Within r²SCAN+D4, Ge2As2Te5 (P-3m1, No. 164) is found to have an exfoliation energy of 16.9 meV/Å² and an exfoliation energy without the dispersion term of 4.9 meV/Å².
Cs12O3Te2 (R-3m, No. 166) was studied in r²SCAN+rVV10, where its exfoliation energy equals 11.4 meV/Å².
Within vdW-DF3-opt2, PbSnSeS (Cm, No. 8) is found to have an exfoliation energy of 32.6 meV/Å².
Li2VCl6 (R-3, No. 148) (orbitals: Cl Li V) was studied in r²SCAN+rVV10, where its exfoliation energy equals 12.7 meV/Å², its share of Cl s at the top of a free layer's filled states equals 0.00 %, its share of Cl p at the top of a free layer's filled states equals 35 %, its share of Li s at the top of a free layer's filled states equals 0.00 %, its share of V s at the top of a free layer's filled states equals 0.00 % and its share of V d at the top of a free layer's filled states equals 64 %.
Within vdW-DF3-opt2, WS2 (tungsten disulfide) (P-62c, No. 190) is found to have an exfoliation energy of 18.9 meV/Å².
TaSeI (C2/m, No. 12) was studied in vdW-DF-cx, where its exfoliation energy equals 21.7 meV/Å².